Simulation summary

Ta4Pd3Te16 (space group C2/m), r2SCAN structure, axes b < c < a; HSE06 + Boltzmann transport with a constant relaxation time (remark: the same calculation in r2SCAN missed its lab check on Hall coefficients for a constant mean free path; without dispersion, so weakly bound layers or chains may lie too far apart; the mean Hall coefficient's sign depends on the scattering that is assumed; may not be converged; so anisotropic that a polycrystal's value can lie far from the mean); ordinary weak-field Hall coefficient at 295 K (negative if electron-like) (averaged over directions): 2.82 ×10⁻¹⁰ m³/C